Simulation summary

| crystal | space group | case | functional | remark | result |
|---|---|---|---|---|---|
| ScZrC | F4̄3m | - | r2SCAN meta-GGA | - | density 4.71 g/cm³; energy above the convex hull of competing phases 44 meV atom⁻¹; E_coh per atom 6.43 eV atom⁻¹; DOS at the Fermi level 0.64 per eV per atom |
| ordered Ga₀.₂₅Al₀.₇₅N | Pmn2₁ | C at the N position (CN) | r2SCAN, against HSE06's band edges | - | energy of the defect's acceptor level (E_VBM = 0) 1.82 eV; distance of the deepest charge transition level from the closer band edge 1.82 eV; acceptor-related photoluminescence band maximum ħω_max 2.50 eV; defect capture barrier Eb (classical) 2.39 eV |
| ordered Zr₁.₅Ti₁.₅W₂Se₃S₇ | P3 | - | r2SCAN+rVV10 | - | magnetic moment 0.00 μB per atom |
| NbIr₂ | P4/mcc | - | r2SCAN+rVV10 | - | magnetic moment 0.00 μB per atom |
| Ga₅Al₃GeO₁₄ | Cm | (010)-oriented surface | r2SCAN meta-GGA | - | surface energy 1.87 J/m2 |
| Ge2(CN2)3 | R-3c | - | HSE06 hybrid DFT | - | volume per atom 23.1 Å^3/atom |
| LaCoSi2 | Cmcm | - | r2SCAN meta-GGA | the magnetic order is undecided | site magnetic moment (max.) 0.55 μ_B; magnetization 0.00 T; modulus of the electron spin polarization P(EF) 0.00 %; energy of the lowest non-ferromagnetic order relative to the ferromagnetic state -2 meV per magnetic atom |
| ordered Ga₀.₅Al₀.₅F₃ | R3̄ | (101̄0)-oriented surface | r2SCAN meta-GGA | - | CO adsorption energy E_ads from the exchange-correlation functional used in this trial -0.46 eV; bond length of adsorbed CO 1.118 angstrom |